Computed values

Crystal; System; Method; Remark; Closest F-Ti separation at the solute atom [Å]; on-site moment of the F solute by Hirshfeld population analysis [μB]; Voronoi polyhedral volume of the F solute atom [Å^3]
F at the Ru(0001)/Ti(0001) coincidence interface; most stable site, one solute atom per 1.01 nm², matched at 16:13 surface cells, rotated by 13.9°, Ti strained by 2.2% and 2.2%; r²SCAN; "an idealized interface, with no sites tried inside the Ti; a lower structure may exist; a lower, rearranged form isn't counted"; 2.00; 0.00; 12.1